DFT results

Task: estimate the r²SCAN result for an O atom (bonded to 1 In, 1 Ga and 1 Zn; 3.66 Å from the defect) at an O vacancy (charge 0; the missing O was bonded to 2 In, 1 Ga and 1 Zn; nearest metals Ga at 1.5 Å, Zn at 1.8 Å, In at 2.0 Å, In at 2.5 Å and Zn at 3.3 Å) in a-InGaZnO₄ obtained at a quenching rate of 3 K ps⁻¹ (remark: not checked against measurements; a learned potential made the glass; with the core hole its sign may differ).
Answer: initial-state O 1s core-level binding energy shift relative to the O average in the defect-free film 0.06 eV and initial-state chemical shift of the O 1s XPS binding energy from the same atom's defect-free value -0.05 eV